At the DFT-HSE06 level, YPd2Ga (100) (Pnma, orthorhombic) (thickness t = 3.6 Å) shows a calculated bandgap energy of 0.00 eV. At the TM level, a Ru-for-W substitution (4-fold site) in lanthanum(III) tungstate (C2/c, monoclinic) (1 out of 6) shows a total spin magnetic moment of the cell of 2 μB and a maximum site-projected spin moment of 1.058 μB. At the r2SCAN+rVV10 level, a Cr-for-Si substitution in silver orthosilicate (P4_2/n, tetragonal) (1 out of 4) shows a total spin magnetic moment of the cell of 2 μB and a maximum site-projected spin moment of 1.513 μB. According to DFT-r2SCAN, hcp hafnium metal has an electronic density of states near the Fermi level (within about 0.4 eV) of 0.813 states/eV per atom. According to DFT-PBEsol, antifluorite dimagnesium germanide (111) (Fm-3m, cubic) (thickness t = 3.7 Å) has a surface energy per unit area of 0.70 J m⁻². At the DFT-PBEsol level, a neutral Te vacancy (site 2 of 5) in Hg2Zn4SeTe5 (P3m1) (48-atom cell, from the pure elements) shows a formation energy E_f of 1.44 eV. At the HSE12 level, a W-for-Ta substitution (3-fold site) in Ta4AlC3 MAX phase (W doping level: 3.12%) shows an electronic density of states near the Fermi level (within about 0.4 eV) of 0.252 states/eV per atom. At the MACE-MPA-0 (machine-learned potential) level, a Sb-for-Te substitution in Hg3STe2 (C2, monoclinic) (1 out of 8) shows an energy of substitution of 0.73 eV. At the r2SCANh level, Rb substituting for Ba in Ba2LaTaO6 (C2/m) (25% Rb) shows a calculated maximum bandgap in the neighbourhood of the Fermi energy of 3.857 eV, a total spin magnetic moment of the cell of 1 μB and a maximum site-projected spin moment of 0.585 μB. According to DFT-PBEsol, Sc4RhPd3 (110) (P4/mmm, tetragonal) (thickness t = 11.3 Å) has a surface energy per unit area of 1.39 J m⁻². According to DFT-PBEsol, Ir8Pt (100) (I4/mmm, tetragonal) (thickness t = 8.1 Å) has a work function Φ of 5.06 eV. At the rVV10 level, the (101) surface of ThFe2Ge2 (I4/mmm) (7.5 Å film) (remark: doubtful: it includes the strain energy of another functional's geometry) shows a surface energy per unit area of 1.86 J m⁻². According to MS-B86bl, a Se-for-B substitution in Sc2TiRh5B2 (P4/mbm, tetragonal) (1 out of 8) (remark: doubtful: it includes the strain energy of another functional's geometry) has an energy of substitution of 1.90 eV. According to DFT-r2SCAN, a neutral Zn antisite on the In site in YZnIn2 (P4/mmm, tetragonal) (supercell of 32 atoms) has an average nearest-neighbor outward relaxation at the defect site of -0.057 Å and a maximum displacement of a host atom from its unrelaxed position of 0.095 Å. At the DFT (LDA) level, a neutral Se vacancy in a sheet of ordered MoS0.5Se0.5Te (supercell of 36 atoms) (remark: doubtful) shows an EA of 4.45 eV. According to DFT-HSE06, a (101) film of FeAu4 (about 8 Å thick ({551} on the underlying cubic axes), with Hg for the outermost Au) has a work function Φ of 4.51 eV. According to DFT-HSE06, a Lu-for-Pt substitution (site 1 of 3) in platinous sulfide (P4_2/m, tetragonal) (1 out of 16) (remark: doubtful: it includes the strain energy of another functional's geometry) has an energy of substitution of -2.13 eV. According to DFT-HSE06, As substituting for Se in Sc2SSe2 (Immm) (6.25% As) (remark: doubtful: the cells may be in different spin or electronic states, so their differences needn't come from the stated change) has a calculated ε(lowest unoccupied) − ε(highest occupied) of 0.000 eV. According to DFT-PBEsol, the (010) surface of CsTlCu2Cl4 (I222) (7.9 Å film) has a surface energy per unit area of 0.08 J m⁻². At the DFT-PBEsol level, Hf3Ta3Ir10 (P2/m, monoclinic) shows an electronic density of states near the Fermi level (within about 0.4 eV) of 0.506 states/eV per atom and a ΔH_mix relative to Hf3Ir5 (Pbam) and Ta3Ir5 (Pbam) of 6.769 meV atom⁻¹. At the r2SCAN+rVV10 level, Co substituting for Ga in GaS (R-3m) (1 in 14) shows a total spin magnetic moment of the cell of 2 μB and a maximum site-projected spin moment of 1.972 μB. At the DFT-PBEsol level, Hg substituting for In (next to 2 Sb and 2 Te) in AgIn3Sb2Te2 (P-4m2) (1 in 12) shows an energy of substitution of 0.56 eV. At the r2SCAN+SOC level, YTaAl (100) (P4/nmm, tetragonal) (thickness t = 6.1 Å) shows a calculated bandgap energy of 0.00 eV. According to DFT-HSE06, a Pb-for-In substitution in InBiO2 (R-3m, rhombohedral) (1 out of 7) has an electronic density of states near the Fermi level (within about 0.4 eV) of 0.104 states/eV per atom. At the DFT-HSE06 level, the (001) surface of Zr5Te4 (I4/m) (3.8 Å film) (remark: doubtful: it includes the strain energy of another functional's geometry) shows a surface energy per unit area of 1.10 J m⁻². According to DFT-PBEsol, a Mn-for-Cu substitution (site 4 of 5) in Pt6Cu5 (P1, triclinic) (1 out of 15) has an electronic density of states near the Fermi level (within about 0.4 eV) of 0.726 states/eV per atom, a spin polarisation in the vicinity of the Fermi level of 3.36 %, a total spin magnetic moment of the cell of 4.41 μB and a maximum site-projected spin moment of 3.685 μB. According to r2SCAN+rVV10, ZrMnGe (I4/mmm, tetragonal) has an electronic density of states near the Fermi level (within about 0.2 eV) of 0.528 states/eV per atom, a spin polarisation in the vicinity of the Fermi level of -17.07 % and a maximum site-projected spin moment of 3.821 μB. At the DFT-PBEsol level, a thin film exposing the (110) face of NbMo (roughly 9 Å in thickness, outermost Nb sites occupied by Ta) shows a work function Φ of 4.65 eV. According to HSE03, V3Ru (001) (Cmcm, orthorhombic) (thickness t = 4.2 Å) has a calculated bandgap energy of 0.00 eV. According to M08-HX, a neutral In-on-Ga antisite in InGaAs2 (P-4m2) (32-atom cell) has a calculated maximum bandgap in the neighbourhood of the Fermi energy of 3.214 eV and a calculated ε(lowest unoccupied) − ε(highest occupied) of 3.214 eV. In the lab, Ga0.5In0.5As (alloy) shows a band gap of 0.8 eV (polycrystal, 100 K, direct, n = 5e16 to 2.5e18 cm-3, photoconductivity). According to AM05, a neutral F vacancy (site 2 of 3) in BaSn2F5I (Pmma, orthorhombic) (relative to the pure elements, supercell of 36 atoms) (remark: doubtful: it includes the strain energy of another functional's geometry) has a formation energy E_f of 5.05 eV. At the DFT-r2SCAN level, the (110) surface of BaHg2 (Imma) (6.5 Å film) shows an electronic density of states near the Fermi level (within about 0.2 eV) of 0.868 states/eV per atom.